Formula	Symmetry	Case	Functional	Remark	Isotropic ¹³⁹La hyperfine coupling a [MHz]	Axial ¹³⁹La hyperfine coupling b (A∥ = a + 2b) [MHz]
hexagonal lanthanum(III) oxide	No. 164	N–N complex (NO–NO), charge -1, spin 1/2, on the O site with 6 La at a mean 2.73 Å and the O site with 4 La at a mean 2.39 Å, about Cs symmetry, nucleus: La with 6 O at 2.37 to 2.80 Å and 1 N at 2.74 Å, 2.74 Å from the atom with the most spin	HSE06 hybrid DFT	this charge is never the stable one; the isotropic part lacks core polarization	-20.5	-1.91
monoclinic HfO2	P21/c	La on Hf's site next to Zr on Hf's site, charge 0, spin 1/2, about C1 symmetry, nucleus: La with 7 O at 2.24 to 2.44 Å, part of the defect, 2.36 Å from the atom with the most spin	r2SCAN on HSE06 geometries	the isotropic part lacks core polarization	144	44.8